## free-standing (-111) slab of monoclinic (P21/c) HfO2 with 6 cation layers, 2 substitutional Lu (Hf site, second cation layer) and 1 V_O per 44 Å² supercell, clean slab
LDA on r2SCAN+rVV10 geometries results
remark: not checked against measurements; includes a move of the O vacancy to the surface
Lu solution energy with bixbyite Lu2O3 as source and monoclinic HfO2 as sink: 0.142 eV per Lu
doping-induced change in the vacuum level difference (dopant-side surface minus opposite surface): -0.74 eV